First-principles data

Task: estimate the DFT-HSE06 result for Ni_i in ZnSe.
Answer: distance from the Ni atom to its nearest neighbour, Se (charge +2) 2.42 Å and distance from the Ni atom to its nearest neighbour, Se (charge +1) 2.36 Å